At the DFT (PBE) level, Hf2CN [P4/nmm] (2 + 2 superlattice) shows a theoretical band-gap energy of 0.00 eV.
According to DFT (PBE), fcc Ni has a crystal density of 8.971 g cm⁻³, a mean distance to the closest neighbouring atom of 2.486 Å, an a of 3.516 Å and a mean nearest-neighbour (NN) distance of nickel for a coordination number of 12 of 2.486 Å. In experiments on it, the density is 8890 kg/m³ (298 K, 99.6% Ni) and a = 3.52 Å (fcc, 298 K).